DFT results

At the HSE06 on r2SCAN geometries level, an O atom (bonded to 2 Ga and 1 Zn at 1.83 to 2.00 Å) in amorphous Ga-Zn oxide (Ga:Zn = 2:1) (defect-free, quenched sample 1) (remark: such values missed their lab check; a learned potential made the glass) shows a ¹⁷O quadrupole coupling constant (C_Q) of 5.84 MHz.